Simulation summary

When an O atom (neighbours Ga at 1.81 Å (which has 4 O), Ga at 1.89 Å (4 O), Zn at 2.04 Å (4 O)) in low-density a-InGaZnO₄ (ρ = 4.75 g/cm³) (pristine structure from quench run 4) is calculated with HSE06 ΔSCF on r2SCAN geometries (remark: not checked against measurements; a learned potential made the glass), the O 1s BE shift vs. mean O BE of the defect-free film is -0.24 eV.